First-principles data

When cubic Nb3Te in Pm-3n, cubic (crystal structure from r2SCAN) is calculated with HSE06, the ballistic conductance per unit area across the (001) plane is 0.597 ×10¹⁵ S/m², the ballistic conductance per unit area across the (110) plane is 0.551 ×10¹⁵ S/m² and the ballistic conductance per unit area across the (111) plane is 0.552 ×10¹⁵ S/m². When the reaction Si-H* + aniline → Si-NHPh* + H2 on SiO2(101) (α-cristobalite, 4.9 Si-H/nm²) (cell footprint 1.63 nm², gas pressure set to 10 Pa) is calculated with transition-state theory on ωB97M-V//r²SCAN+rVV10 (remark: r2SCAN+rVV10 missed its lab check on sticking probabilities), the Arrhenius activation energy of the reaction from the adsorbed state at 250 °C is 1.89 eV, the lg(k/s⁻¹) for the reaction starting from the adsorbed state, 250 °C is -6.3, the common logarithm of the rate coefficient for the reverse process (per second) at 250 °C is -13.4 and the log10 of the reaction probability at 250 °C is -19.0. We ran r²SCAN ΔSCF on a Ti atom (bonded to 5 N at 2.05 to 2.16 Å and 1 O at 2.24 Å; bonded to the added O; 2.3 Å into the electrode from the electrode's outer plane that the polarization points towards) at O on N's site (1.1 Å into the electrode from the electrode's outer plane that the polarization points towards) in a stack of orthorhombic-phase Hf0.5Zr0.5O2 with TiN(111) top and bottom electrodes and 5.6 O atoms added per nm² (remark: atoms' shifts narrowly missed their lab check; one small model of the interface; the oxide has a head-to-head domain wall) and found that its XPS binding-energy shift of Ti 2p from the same atom's defect-free value is 0.09 eV. When a vacancy of O next to a vacancy of O in monoclinic HfO2 in P21/c (charge -3, spin 1/2, on the O site with 4 Hf at a mean 2.20 Å and the O site with 4 Hf at a mean 2.20 Å, about Ci symmetry, nucleus: O with 4 Hf at 2.12 to 2.28 Å, 2.28 Å from the atom with the most spin, mean of 2 alike) is calculated with HSE06, the principal component of A(¹⁷O) with the smallest absolute value is -1.59 MHz, the ¹⁷O principal hyperfine coupling constant (middle by magnitude) is -2.00 MHz, the largest-magnitude principal value of the ¹⁷O hyperfine tensor is -7.75 MHz and the core spin-polarisation contribution to A_iso(¹⁷O) is 0.94 MHz. We ran r²SCAN+rVV10//rev-vdW-DF2 on the reaction SiN(CH3)2* → N(CH3)2* + Si* on Si-terminated CoSi2(111) (remark: not checked against measurements) and found that its reaction energy E_rxn, non-interacting separate adsorbates is 0.14 eV. When the reaction CCHC(C)CHCCHC* → CHCCHC(C)CHC* + C* on Ru(10-11) is calculated with rev-vdW-DF2 (remark: not checked against measurements), the reaction energy E_rxn, non-interacting separate adsorbates is -0.20 eV. We ran r2SCAN on an In atom (bonded to 5 O; 3.18 Å from the defect) at interstitial H (charge +1; as a hydroxyl; nearest metals In at 2.6 Å, In at 2.6 Å, In at 3.0 Å, In at 3.1 Å and In at 3.2 Å) in amorphous phase of In-Ga-Zn-O with 10:1:1 cation stoichiometry (remark: not checked against measurements; a learned potential made the glass; includes a lasting rearrangement of the glass; without the cell's charged background, about 0.2 eV higher per unit of positive charge; with the core hole its sign may differ) and found that its initial-state contribution to the In 1s binding energy shift from the average over In atoms in the defect-free film is -0.02 eV and its initial-state indium 1s core-electron binding energy minus that of the same atom without the defect is -0.04 eV. When one Mo atom on free-standing monolayer 1H-WSe2 with two neighbouring Se vacancies in the upper face (at the transition state for passing through) is calculated with r²SCAN+rVV10 (remark: the top is a crossing of two electronic states), the out-of-plane position relative to the sheet centre plane is -2.62 Å, the Bader charge of Mo is 0.77 e, the Hirshfeld magnetic moment of Mo is 2.51 μ_B, the M_tot is 2 μ_B, the minimum Mo–Se distance is 2.37 Å and the minimum Mo–W distance is 2.62 Å. We ran rev-vdW-DF2 on an ordered monolayer of the carboxylic acid C19H38O2 (R-COOH → RCOO* + ½ H2, R = octadecyl) on pristine Ag(111) (grafting density 3.97 molecules/nm², 2 per simulation cell) (remark: not checked against measurements) and found that its reaction energy per molecule relative to the uncoated surface and gas-phase molecules (negative = favorable) is -1.68 eV, its reaction energy per unit area relative to the uncoated surface and gas-phase molecules (negative = favorable) is -6.7 eV/nm² and its bare-substrate work function is 4.77 eV. We ran ωB97M-V/SMD//B3LYP-D4 on the aqueous reaction of the F⁻ ion with B(OH)2-OSi(OH)3 (a cluster representing borosilicate glass) that breaks the B-O bond (extra explicit waters: 3, etchant: 1 M, mechanism: associative) (remark: this method missed its lab check) and found that its electronic energy of the pre-reaction complex with respect to the separated reactants is -68.6 kJ mol⁻¹, its electronic energy change from the separated reactants to the first transition state (forming the B-F bond) is -48.6 kJ mol⁻¹, its electronic energy of the adduct intermediate relative to the separated reactants is -80.0 kJ mol⁻¹, its electronic energy of the second saddle point (B-O breaking) relative to the separated-reactant asymptote is -10.7 kJ mol⁻¹ and its electronic energy of the post-reactive complex measured from the reactants at infinite separation is -74.0 kJ mol⁻¹. When the reactant complex of the gas-phase ligand exchange TiCpCl3 + BH3 → TiHCpCl2 + BH2Cl (spin-zero state) is calculated with ωB97X-D3(BJ), the entropy change from the isolated reactants at 298 K and 1 bar is -145.2 J/(mol K) and the Hirshfeld partial charge summed over the first reactant's atoms is 0.27 e. We ran rev-vdW-DF2 on CHNH2 adsorbed on Si-terminated tetragonal WSi2(112) (remark: the surface itself rearranges) and found that its minimum bond length from adsorbed-species carbon to surface silicon is 1.96 Å, its d(C–H) in the adsorbate is 1.10 Å, its d(C–N) in the adsorbate is 1.42 Å and its d(N–H) in the adsorbate is 1.02 Å. We ran HSE06 on rhombohedral Lu3Pd4 in R-3, rhombohedral (crystal structure from r2SCAN) and found that its ballistic conductance per unit area across the (0001) plane is 0.319 ×10¹⁵ S/m², its ballistic conductance per unit area across the (10-10) plane is 0.337 ×10¹⁵ S/m², its ballistic conductance per unit area across the (11-20) plane is 0.342 ×10¹⁵ S/m² and its ballistic conductance per unit area across the (10-11) plane is 0.327 ×10¹⁵ S/m². When the gas-phase dissociative ionization e⁻ + SiPhF2 → SiF2⁺ + Ph + 2 e⁻ is calculated with PBE0-D3(BJ)//ωB97X-D3(BJ) (remark: not checked against measurements), the thermochemical reaction threshold ΔE(0 K) is 12.93 eV. When H2O adsorbed on Rh(211) is calculated with RPBE//rev-vdW-DF2 (remark: the same calculation in rev-vdW-DF2 missed its lab check on binding energies), the ΔG of adsorption at 200 °C and a pressure of 10 Pa, harmonic adsorbate model is 0.80 eV, the ΔG of adsorption at 300 °C and a pressure of 10 Pa, harmonic adsorbate model is 1.00 eV and the ΔG of adsorption at 400 °C and a pressure of 10 Pa, harmonic adsorbate model is 1.20 eV. We ran r²SCAN ΔSCF on r²SCAN+rVV10 geometries on a surface Mo atom (bonded to 10 Mo, and to C of the adsorbate; level with the adsorbate-free surface's top heavy atom; one of 2 alike) beside intact adsorbed thiophene on pristine Mo(110) (adsorption density 0.89 nm⁻²) (remark: its lab check passed, but had no case like this; at best metastable, as a reacted form is lower) and found that its Mo 3d5/2 binding energy (referenced to the Fermi level, calibrated to one measured line) is 227.74 eV, its ΔBE(Mo 3d5/2) vs. the substrate peak is -0.16 eV, its Mo 3d5/2 XPS shift due to initial-state effects, measured from the substrate's own peak is -0.05 eV and its Mo 3d5/2 final-state shift vs. the substrate line is -0.11 eV. We ran LC-ωPBE-D3(BJ)/SMD//B3LYP-D4 on the aqueous cleavage of the Si-Si bond of Si(SiH3)2F-SiH3 (a cluster model of silicon) by OH⁻ (3 further explicit waters, etchant at 1 mol/L, associative path) (remark: this method missed its lab check; no saddle was found, so a constrained structure stands in for it) and found that its free energy of the second transition state (Si–Si bond breaking) with respect to the isolated reactants at 25 °C is 33.9 kJ mol⁻¹. We ran B2GP-PLYP-D3(BJ)//ωB97X-D3(BJ) on the gas-phase EI fragmentation pathway SiHF3 + e⁻ → SiHF2 + F⁺ + 2e⁻ (remark: not checked against measurements) and found that its thermochemical reaction threshold ΔE(0 K) is 24.31 eV. We ran rev-vdW-DF2 on r²SCAN+rVV10 geometries on the reaction B-N + HF → B-F + H-N of one molecule with one B-N bond in amorphous SiBCN network in which 8% of the atoms are hydrogen (simulation cell Si28B24N54C8H10) (at one 1.45 Å bond picked for a low transition state and for a low product, with the attacked B bonded to 3 N, and the leaving N to 1 H and 2 B at angles of 104° and 118° to the bond) (remark: not checked against measurements; the glass is a bond-switching model; this glass's gap and easiest reactions may be those of defects) and found that its pre-reactive complex energy relative to the separated reactants (free molecule and empty glass) is -0.66 eV. We ran PW6B95-D3(BJ)//ωB97X-D3(BJ) on the product complex of the gas-phase protolysis Cu(acac)2 + HI → Cu(acac)I + Hacac (doublet; Hacac: acetylacetone (enol), acac: acetylacetonate) (remark: not checked against measurements) and found that its enthalpy change from the free reactants at 298 K is -58.3 kJ mol⁻¹. We ran r²SCAN ΔSCF on HSE06 geometries on an O atom (bonded to 4 Hf at 2.10 to 2.27 Å; 5.4 Å into the orthorhombic HfO2 from the interface) in a stack of o-HfO2(100) on a-Al2O3 (remark: atoms' shifts narrowly missed their lab check; one small model of the interface) and found that its O 1s core-level shift (CLS) from the average BE inside the orthorhombic HfO2 layer is 0.23 eV. When the reaction B-N + H2 → B-H + H-N of one molecule with one B-N bond in amorphous sp²-BN (attack at the B of one BN3 unit, 1.44 Å bond taken as typical, leaving N shared by 3 B at 110° and 119° to this bond) is calculated with rev-vdW-DF2 on r²SCAN+rVV10 geometries (remark: barely checked against measurements; the glass is a bond-switching model; other bonds change too; probably about 0.2 eV too low, to judge by coupled cluster on molecules), the TS energy (relative to the isolated molecule and bare glass) is 1.97 eV and the barrier height from the molecule's lowest-energy configuration adjacent to the bond is 2.02 eV. When the Zr–N bond-breaking step in wet etching of surface-oxidized zirconium nitride by aqueous H2O2 (Zr(OH)3-NHZr(OH)3 cluster, no O–O scission) (with 3 extra explicit water molecules and 1 M etchant, route where the new group first attaches to the metal) is calculated with PBE0-D3(BJ)/SMD//B3LYP-D4 (remark: this method missed its lab check; no saddle was found, so a constrained structure stands in for it; includes the metal's uptake of water; the metal may hold too few waters; forms with a further bridge, which can be much lower, were left out), the free energy of the Zr–O bond-forming transition state TS1 relative to the isolated reactants at 25 °C is -95.2 kJ mol⁻¹ and the ΔG(TS4) vs. separated reactants (Zr–N cleavage, 25 °C) is -91.2 kJ mol⁻¹. We ran r²SCAN+rVV10 on the reaction Hf(NMe2)4 → C8H23HfN4* + H* (by C-H scission; Hf(NMe2)4 = tetrakis(dimethylamido)hafnium) at a full inhibitor layer of butanethiol (bound by BuSH → C4H9S* + ½ H2; 6.1 per nm²), less one molecule per cell, on bare Co(0001) surface (slab cell with a surface area of 1.47 nm²) (remark: not checked against measurements; a surface atom is drawn up, over an unknown barrier; from a constrained structure, not a true saddle) and found that its transition-state energy referenced to the reactants at infinite separation is 2.78 eV and its transition-state energy relative to the adsorbed state is 3.40 eV.